Simulation summary

## ScMg$_{2}$Al (Pmmm)
r2SCAN meta-GGA results
shear modulus: 34 GPa
Young's modulus: 85 GPa

## ZrNbSb (Pnma)
r2SCAN meta-GGA results
shear modulus: 68 GPa
Young's modulus: 176 GPa

## AgZn3GaS5 (P1)
r²SCAN+rVV10 results
shear modulus: 29 GPa
Young's modulus: 77 GPa

## Y$_{4}$Al$_{2}$N (I4/mmm)
DFT (PBEsol) results
shear modulus: 17 GPa
Young's modulus: 47 GPa

## TiCu$_{3}$Al (Cmcm)
r2SCAN meta-GGA results
shear modulus: 63 GPa
Young's modulus: 167 GPa

## η-Hf$_{3}$N$_{2}$ (R$\bar{3}$m)
r2SCAN meta-GGA results
shear modulus: 151 GPa
Young's modulus: 370 GPa

## GeCl$_{2}$F$_{2}$ (C2/c)
r²SCAN+rVV10 results
shear modulus: 3 GPa
Young's modulus: 8 GPa

## Cu2Al2Te3Se (C2)
r²SCAN+rVV10 results
shear modulus: 28 GPa
Young's modulus: 73 GPa

## TlNbF6 (R-3)
r²SCAN+rVV10 results
shear modulus: 4 GPa
Young's modulus: 10 GPa

## ScFeGe (P-62m)
r2SCAN meta-GGA results
shear modulus: 73 GPa
Young's modulus: 181 GPa

## Mg$_{8}$FeAl$_{15}$O$_{32}$ (R$\bar{3}$m)
r2SCAN meta-GGA results
shear modulus: 104 GPa
Young's modulus: 267 GPa

## rock salt YSb
r²SCAN+rVV10 results
shear modulus: 41 GPa
Young's modulus: 102 GPa

## Er$_{5}$Ru$_{19}$P$_{12}$ (P$\bar{6}$2m)
r2SCAN meta-GGA results
shear modulus: 94 GPa
Young's modulus: 247 GPa

## Zr$_{5}$Te$_{4}$ (I4/m)
r2SCAN meta-GGA results
shear modulus: 35 GPa
Young's modulus: 90 GPa

## AgCuZnSiTe4 (I-4)
r2SCAN meta-GGA results
shear modulus: 23 GPa
Young's modulus: 59 GPa

## Fe3Pd4Cu (P4/mmm)
r2SCAN meta-GGA results
shear modulus: 65 GPa
Young's modulus: 174 GPa

## LaIr$_{2}$B$_{2}$C (I4/mmm)
r2SCAN meta-GGA results
shear modulus: 80 GPa
Young's modulus: 215 GPa

## NbMnGe (P$\bar{6}$2m)
r2SCAN meta-GGA results
shear modulus: 90 GPa
Young's modulus: 226 GPa

## Rb$_{2}$BaTa$_{2}$O$_{7}$ (I4/mmm)
DFT-LDA results
shear modulus: 56 GPa
Young's modulus: 143 GPa

## Zr$_{4}$Co$_{3}$Ni (Im$\bar{3}$m)
r2SCAN meta-GGA results
shear modulus: 57 GPa
Young's modulus: 150 GPa

## Rh3Te4 (C2/m)
r2SCAN meta-GGA results
shear modulus: 40 GPa
Young's modulus: 105 GPa

## YIn$_{2}$Te$_{4}$ (R$\bar{3}$m)
r2SCAN meta-GGA results
shear modulus: 8 GPa
Young's modulus: 21 GPa

## Pd$_{5}$S$_{2}$ (C2/c)
r2SCAN meta-GGA results
shear modulus: 26 GPa
Young's modulus: 72 GPa

## Sr2HgSe3 (Cc)
r²SCAN+rVV10 results
shear modulus: 20 GPa
Young's modulus: 51 GPa

## Cs$_{2}$SmF$_{5}$ (Pnma)
r2SCAN meta-GGA results
shear modulus: 16 GPa
Young's modulus: 41 GPa

## Ga4SnO8 (C2/m)
r2SCAN meta-GGA results
shear modulus: 73 GPa
Young's modulus: 190 GPa

## GaSnO$_{2}$ (R$\bar{3}$m)
r2SCAN meta-GGA results
shear modulus: 62 GPa
Young's modulus: 163 GPa

## CdBiSb (P1)
r2SCAN meta-GGA results
shear modulus: 14 GPa
Young's modulus: 35 GPa

## andalusite (Al$_{2}$SiO$_{5}$)
r2SCAN meta-GGA results
shear modulus: 98 GPa
Young's modulus: 243 GPa
lab value: shear modulus = 100.4 GPa (andalusite, single crystal, Voigt average from single-crystal constants, Brillouin scattering); Al2SiO5 (sillimanite, Pnma): Young's modulus = 235.9 GPa

## NiIr$_{7}$ (Fm$\bar{3}$m)
r2SCAN meta-GGA results
shear modulus: 209 GPa
Young's modulus: 524 GPa

## ZrTiPd (Amm2)
r²SCAN+rVV10 results
shear modulus: 48 GPa
Young's modulus: 128 GPa

## BaRu$_{2}$O$_{8}$ (C2/m)
r2SCAN meta-GGA results
shear modulus: 12 GPa
Young's modulus: 31 GPa